Calculated properties

monoclinic titanium tantalum niobium carbide (TiTa2NbC4) (space group #12) (-1% [100] uniaxial strain) was studied in PET-MAD-S 1.6 (machine-learned potential), where its average volume per atom equals 10.9 Å³/atom.

Within AM05, rutile SnO2 (-1% (110) biaxial strain) is found to have a calculated E_gap of 1.12 eV. In the lab, SnO2 (P42/mnm) shows a band gap of 3.6 eV (n-type).